DFT results

DFT-PBEsol run on TiAg3 (I4/mmm) finished: elastic tensor component C12 = 99.62 GPa, elastic tensor component C13 = 121.9 GPa, elastic tensor component C33 = 147.0 GPa, elastic tensor component C44 = 83.22 GPa, maximum local spin moment = 0.393 μ_B, Poisson's ratio (Hill) = 0.355
DFT-PBEsol run on hexagonal Zr₅BSn₃ (P6₃/mcm), +0.5% uniaxial deformation along [1-100] finished: V/N = 20 A^3/atom